Calculations on a neutral O monovacancy (V_O) (site 6 of 6) in LiFeO3 in P1, triclinic (periodic cell with 30 atoms) with PBEsol (remark: not the ground state) yield a total spin moment per cell of 16 Bohr magnetons and a largest local spin magnetic moment μ_spin of 1.950 Bohr magnetons.